First-principles data

DFT-HSE06 run on 4H-silicon carbide, pair made of a silicon-on-carbon antisite and a vanadium-on-silicon substitution, 4H polytype, charge +2, spin 1/2, on the hexagonal site of C and the hexagonal site of Si, about Cs symmetry, nucleus: Si with 4 C at 1.88 to 1.90 Å, 3.59 Å from the atom with the most spin, mean of 2 alike (remark: rough, as it's sensitive to the k-mesh; the isotropic part lacks core polarization) finished: ²⁹Si principal hyperfine coupling constant (smallest in magnitude) = -7.62 MHz, middle principal silicon-29 HFC value by magnitude = -8.00 MHz, largest-magnitude principal value of the ²⁹Si hyperfine tensor = -10.2 MHz